Computed values

1. rhombohedral SrLaSe2 (R-3m, no. 166): r2SCAN+rVV10 bare Drude plasma energy 3.80 eV, unscreened plasma energy (minimum over polarisation directions) 3.38 eV, lowest plasmon energy 1.53 eV, transparency bandwidth above the plasmon resonance 0.00 eV, solar energy absorption of an opaque layer 62 %, luminous transmittance T_lum for a 10 nm thin film 83 %